{"formula": "tetragonal ordered Ba₀.₈Ca₀.₂F₂", "sg": "I4/m, no. 87", "xc": "r2SCAN+SOC", "remark": "doubtful: it includes the strain energy of another functional's geometry", "ΔE_f [eV/atom]": -4.17}
{"formula": "Sc2S2Se", "sg": "Immm", "case": "(100) surface, 7.4 Å film", "xc": "rev-vdW-DF2", "remark": "doubtful: it includes the strain energy of another functional's geometry", "surface formation energy [J/m²]": 1.03}